{"formula": "free-standing ZrO₂ slab (parent phase: polar orthorhombic Pca21, orientation: (010), cation layers: 6)", "case": "P ∥ c, bare 2×1 slab cell, 2 Y-for-Zr substitution(s) and 1 O vacancy per 54 Å², dopants mid-film", "xc": "PBEsol on r2SCAN+rVV10 geometries", "remark": "not checked against measurements; the doped film is only metastable; includes a rearrangement of a face", "solution energy (taking up bixbyite Y2O3 and giving off monoclinic ZrO2) [eV per Y]": -0.201, "magnitude of the change on doping in the vacuum-level step [eV]": 0.09}
{"formula": "zinc-blende InP", "sg": "F-43m", "case": "Sr on In's site, charge -1, no free-carrier scattering, 1e20 defects/cm³", "xc": "PBEsol (partly with r2SCAN force constants) + T-matrix and Boltzmann transport", "remark": "the same calculation in r2SCAN missed its lab check on dopants that give free carriers; the defect's scattering is probably a little low", "lattice thermal conductivity at 300 K (with only the defect's force-constant change) [W/(m K)]": 16.9}
{"formula": "hexagonal SiC (4H, P6₃mc) with 3.0×10²¹ Pb atoms/cm³ occupying 6.25% of the C positions", "case": "charge-neutral periodic doping, hexagonal site bonded to 4 silicon atoms, cell fixed to the undoped r2SCAN lattice, dopant site symmetry 3m, no spin-orbit interaction", "xc": "r2SCAN meta-GGA", "remark": "not checked against measurements; the structure may be peculiar to so small a cell; another form is close in energy, and other methods may prefer it; the doped cell is a semimetal; the conduction band edge is ill-defined", "shift on doping of the lowest level into which the conduction band edge splits [eV]": -2.898, "spectral weight of the lowest level into which the conduction band edge splits [%]": 8, "shift on doping of the second-lowest level into which the conduction band edge splits [eV]": -0.233, "spectral weight of the second-lowest level into which the conduction band edge splits [%]": 15, "shift on doping of the third-lowest level into which the conduction band edge splits [eV]": 0.111, "spectral weight of the third-lowest level into which the conduction band edge splits [%]": 36}
{"formula": "SiH₃N(CH₃)₂* splitting into N(CH₃)₂* and SiH₃* on the (112) facet of tetragonal WSi₂, Si-terminated, with 14.5 F per nm² preadsorbed", "case": "1.24 nm² surface supercell", "xc": "optB88-vdW//rev-vdW-DF2", "remark": "the same calculation in rev-vdW-DF2 missed its lab check on clean surfaces' barriers; the surface itself rearranges; the layer rearranges into a higher form than its reference, and a lower one may exist; the layer has a lower arrangement that the search missed; the barrier may be too high, as the path starts above the reactants' lowest state; may include a further rebuilding of the surface", "activation barrier from the adsorbed reactant [eV]": 2.75}